First-principles data

[HSE06] c-BN, (C(N) + V(B)) complex, charge 0, spin 1, about C3v symmetry, nucleus: B with 4 N at 1.53 to 1.58 Å, 1.53 Å from the atom with the most spin, mean of 6 alike (remark: in a test radical the isotropic part was over 25% off the all-electron value): isotropic hyperfine parameter a for ¹¹B = -7.72 MHz, A_dip(¹¹B) (A∥ = A_iso + 2A_dip) = 1.45 MHz
[harmonic transition-state theory on optB88-vdW//rev-vdW-DF2] CH3NCH(ads) → CH3N(ads) + CH(ads) on Ni2Al3(10-11) with Al termination (remark: the same calculation in rev-vdW-DF2 missed its lab check on barriers): log10 of the forward rate constant in s⁻¹ at 200 °C = -1.3, log10 of the forward rate constant in s⁻¹ at 300 °C = 1.4, log10 of the forward rate constant in s⁻¹ at 400 °C = 3.3, 300 °C reverse rate constant per site at unit coverages, log10(k/s⁻¹) = -9.7
[PBEsol on HSE06 geometries] sinoite (Si2N2O), (Al(Si) + Al(Si)) complex, charge -1, spin 1/2, about C1 symmetry, nucleus: Al with 1 O at 1.70 Å and 3 N at 1.81 to 1.87 Å, part of the defect, 1.87 Å from the atom with the most spin: ²⁷Al quadrupolar coupling constant = 5.44 MHz, spin-up minus spin-down electron count in the atom's Voronoi cell = -0.002 electrons
[rev-vdW-DF2//r2SCAN+rVV10] CdF2(111), reaction Cd* + CO(g) → Cd(CO)* at a top Cd atom (originally bonded to 7 F), 1.50 nm² cell (remark: not checked against measurements): reaction energy of ligand uptake = -0.32 eV
[HSE06 on r2SCAN geometries] hexagonal Ge3N4 (space group #176), β-Si3N4-type structure, in tension along [0001], other stresses relaxed (remark: on a coarse k-mesh that may miss the band edges): Eg at the highest stress reached with r2SCAN = 1.12 eV
[TASK on r2SCAN geometries] R3m InGaZnO4 with B substituted for 6.25% of the In atoms (7.7×10²⁰ cm⁻³), crystal with Ga and Zn in separate layers, periodic array of neutral dopants, at the undoped r2SCAN lattice, site symmetry 3m, no spin-orbit coupling (remark: not checked against measurements; another form is close in energy, and other methods may prefer it): impurity scattering potential for electrons (rms matrix element times cell volume) at q = 0.60 Å⁻¹ and 1.09 eV from the conduction band edge = 72 eV Å³
[ωB97M-V/SMD//B3LYP-D4 with no outer waters] the aqueous equilibrium [Cu(C2H3O2)2(H2O)3] + C2H3O2⁻ ⇌ [Cu(C2H3O2)3(H2O)2]⁻ + H2O, ligand, in any protonation state: acetate (remark: this method missed its lab check; the method's mean absolute error on like measurements is 9.3 log units): log K for binding at 25 °C = 4.0, standard Gibbs free energy change for the reaction at 25 °C = -23.0 kJ mol⁻¹
[r²SCAN] zinc-blende GaP (space group F-43m), O on P's site next to interstitial H, charge +2, Cs symmetry, local vibrational mode: the 4th highest of 4, in a phonon gap (remark: its lab check passed, but had no case like this): ν_harm(¹⁸O) − ν_harm(¹⁶O) for isotopic substitution of the defect O = -10.5 cm⁻¹
[r2SCAN molecular dynamics] hydroxylated m-HfO2(-111) (2.3 terminal + 2.3 bridging OH nm⁻²), one impact of a neutral 25 eV Ar atom, incident along the normal, on a line that passes 0.89 Å from O 1.8 Å below the top and 1.97 Å from O 1.3 Å below the top, slab at 0 K, depths below the host's highest atom, negative above it (remark: the total energy wasn't well conserved; one trajectory, not a mean): kinetic energy of the substrate at t = 37.8 fs = 9.22 eV, kinetic energy of the substrate at t = 52.5 fs = 8.19 eV, kinetic energy of the substrate at t = 94.5 fs = 8.82 eV, kinetic energy of the substrate at t = 111 fs = 7.98 eV, kinetic energy of the substrate at t = 127.5 fs = 7.03 eV, kinetic energy of the substrate at t = 160.5 fs = 8.69 eV
[RPBE on r2SCAN geometries] orthorhombic MoN (space group #62), In dissolved, rich limits set by the pure elements or spontaneous vacancies, ignoring other compounds (remark: the same calculation in r2SCAN missed its lab check; the perfect host can distort, which makes this less sure; this route is in doubt): Q (V_Mo mechanism, equilibrium, Mo-rich, from the most stable site) = 2.76 eV, equilibrium Ea for Mo-vacancy-assisted diffusion from the ground-state site, N-rich = 2.32 eV
[RPBE] cubic AlN (space group #216): unit-cell edge length a = 4.426 Å [experimental value: a = 4.38 Å (zincblende, metastable polytype)]
[binary-encounter-Bethe (BEB) theory on G0W0 levels//ωB97X-D3(BJ)] gaseous ScH(tBu)2, name: bis(tert-butyl)hydridoscandium (remark: not checked against measurements): total EI cross section (50 eV) = 28.3 Å², total EI cross section (70 eV) = 29.4 Å², total EI cross section (100 eV) = 28.2 Å², total EI cross section (200 eV) = 22.0 Å², total EI cross section (500 eV) = 12.7 Å², total EI cross section (1000 eV) = 7.66 Å²
[transition-state theory with Eckart tunneling on PBE0-D3(BJ)//ωB97X-D3(BJ)] gas-phase oxidative addition Pt(acac)2 + Si2H6 → Pt(SiH3)2(acac)2, acac: acetylacetonate (remark: the same calculation in ωB97M-V missed its lab check on rates; may be far slower at low pressure): log10(k∞/cm³ molecule⁻¹ s⁻¹) at 300 °C = -23.9
[r2SCAN + T-matrix and Boltzmann transport] GaSb, Sn(Sb), charge -1, no free-carrier scattering, 1e20 defects/cm³ (remark: this method missed its lab check on dopants that give free carriers; the defect's scattering is probably a little low): κ_lat at 300 K with boundary scattering (L = 20 nm) = 4.31 W/m·K, κ_lat at 300 K with boundary scattering (L = 100 nm) = 9.93 W/m·K, κ_lat at 300 K with boundary scattering (L = 1000 nm) = 20.9 W/m·K
[rev-vdW-DF2] bilayer of α-In2Se3-type Al2Se3 (fourfold side down) midway between AbBcA BaAcB and AbBcA CbBaC stacking, sites lettered from the bottom, anions in capitals (remark: not checked against measurements; rough, as the gap is nearly or fully closed): ΔV (top vacuum − bottom vacuum) = -3299.9 mV
[PBEsol] Al diffusing along the (11-24)[1-100] STGB of hcp Ru (remark: the same calculation in r2SCAN missed its lab check): segregation energy relative to the most stable site in bulk Ru (negative = favourable) = -0.60 eV